Computed values

PtIn2 on Ga2AsSb(001); DFT (r2SCAN); interface energy E_int: 0.70 J/m2